{"compound": "C2H3AuClN", "space_group": "P21/m", "system": "at 0.5 GPa", "method": "HSE06+D3(BJ)", "calculated band-gap energy [eV]": 4.4}
{"compound": "platinum(II,IV) oxide", "space_group": "#223", "system": "-1.5% [001] uniaxial strain, lateral dimensions fixed", "method": "SG4", "remark": "doubtful", "electronic DOS in a window of about ±0.4 eV centered on the Fermi energy [states/eV per atom]": 0.636}
{"compound": "HfCrCN", "space_group": "#14", "method": "r2SCAN+rVV10", "electronic DOS in a window of about ±0.4 eV centered on the Fermi energy [states/eV per atom]": 0.217, "spin polarization near EF [%]": 51.77, "largest local magnetic moment (spin contribution) [μB]": 2.495}
{"compound": "Nb4N3", "space_group": "#65", "method": "PET-MAD-S 1.6 (machine-learned potential)", "bulk modulus B [GPa]": 261}
{"compound": "GaIn3NAs3", "space_group": "#160", "system": "external pressure of 4 GPa", "method": "DFT (r2SCAN)", "electronic DOS in a window of about ±0.2 eV centered on the Fermi energy [states/eV per atom]": 0.111}
{"compound": "RuO4", "space_group": "C2/c", "system": "+1.5% uniaxial strain along [100]", "method": "r2SCAN+D3(BJ)", "optical absorption threshold at 10 per micron [eV]": 2.814, "reflectance R at λ = 589 nm [%]": 22.98, "refractive index n (λ = 589 nm)": 2.842, "k (589 nm)": 0.000, "refractive index n (λ = 193 nm)": 1.766, "k (193 nm)": 1.452}
{"compound": "Ga2TeSe4", "space_group": "I4/m", "system": "+2% uniaxial strain along [001]", "method": "DFT (r2SCAN)", "calculated band-gap energy [eV]": 1.8}
{"compound": "PbSr5Te6", "space_group": "#162", "method": "r2SCAN0", "atomic volume [Å³/atom]": 37}